First-principles data

DFT-PBEsol run on chalcopyrite CdGeAs2 [I-42d], (110) surface, 8.4 Å thick film finished: ionization energy = 4.99 eV
PW91 run on chalcopyrite AgAlS2, (110) surface, 6.0 Å thick film finished: ionization energy = 6.19 eV
DFT-PBE run on Si-XII, (10-10) surface, 6.1 Å slab, dangling bonds saturated with H finished: ionization energy = 5.05 eV
DFT-PBEsol run on Al2BN3, 2D sheet finished: ionization energy = 5.41 eV
DFT-PBE run on GaAl2As3 [I-4m2], (100) surface, 6.1 Å film finished: ionization energy = 5.25 eV
DFT-r2SCAN run on Bi2OS2, neutral O vacancy in a sheet, 20-atom cell finished: ionization energy = 4.28 eV
rev-vdW-DF2 run on SnGeSb4Te8 [P2/m], 2D sheet, layer count 2 finished: ionization energy = 4.85 eV
rev-vdW-DF2 run on GeCrTe3 [R-3], sheet, 2 layers finished: ionization energy = 5.14 eV
DFT-PBEsol run on ordered Mg0.5Zn0.5O [P4/mmm], (110) surface, 6.4 Å thick film finished: ionization energy = 4.53 eV
DFT (LDA) run on Ge3C [R3m], (11-20) surface, 3.6 Å thick film finished: ionization energy = 4.85 eV
DFT-PBE run on GaAlB2N4 [Cm], (010) surface, 7.1 Å thick film finished: ionization energy = 5.30 eV
DFT-PBEsol run on cubic Na3SbSe4 [I-43m], (001) surface, 14.8 Å film finished: ionization energy = 5.65 eV